Computed values

With ωB97M-V//r2SCAN+rVV10, we obtain for the reaction [C8H19O3P]* + Mo(CO)6 → [C8H19O3P]Mo(CO)5* + CO at a full inhibitor layer of octylphosphonic acid (bound by OctPO3H2 → OctPO3H2*; 4.5 per nm²) on amorphous Al2O3 with 7.2×10¹⁴ OH/cm² (slab cell with a surface area of 1.11 nm²) (remark: not checked against measurements; from a constrained structure, not a true saddle; one patch of a glass that a learned potential made; the reference layer relaxed to a lower form; the slab has a lower form) an ETS − E(separated reactants) of 4.32 eV and an energy barrier with respect to the adsorbed state of 4.89 eV.